Simulation summary

Zn₃Si₂O₇ (space group P2₁, monoclinic), (103) face by DFT-r2SCAN → γ_surf 0.8 J/m²
Y4CON2 (space group R-3m) by DFT-PBEsol → ΔHf -1.8 eV per atom